Calculated properties

With CCSD(T)//ωB97X-D3(BJ), we obtain for the gas-phase dissociative electron attachment e⁻ + c-C4H8 → C4H7⁻ (SMILES [CH]1CCC1) + H (parent molecule: cyclobutane) (remark: not checked against measurements) a thermochemical threshold at 0 K of 4.28 eV.
Calculations on the gas-phase dissociative ionization e⁻ + SiF2(NHMe) → SiF(NHMe)⁺ + F + 2 e⁻ with B2GP-PLYP-D3(BJ)//ωB97X-D3(BJ) (remark: not checked against measurements) yield a thermochemical threshold at 0 K of 13.44 eV.
Calculations on SiH2N(C(CH3)(NCH3))(CH3)* → Me-amd* + SiH2* on the Si-terminated NiSi2(111) surface (Me-amd: N,N'-dimethylacetamidinate) with optB88-vdW//rev-vdW-DF2 (remark: not checked against measurements) yield a reaction energy relative to isolated adsorbed species, without coadsorbate interactions of 0.12 eV.
Calculations on an N atom (in C6H18N3Si; bonded to 2 C and Si; accepting an H bond from O; one of 3 alike) of reacted SiH(NMe2)3 (split into C6H18N3Si (on O) and H (on Ga)) on non-crystalline InGaZnO4 carrying 6.9 OH per nm² of surface (at a coverage of 0.86/nm²) with r2SCAN ΔSCF on r2SCAN+rVV10 geometries (remark: its lab check passed, but had no case like this; one small patch, and a learned potential made the glass; the surface is metastable, as it has a lower form; other products may be lower) yield a N 1s core ionization energy (relative to the vacuum level of the surface with no adsorbate, calibrated using one experimental peak) of 403.53 eV.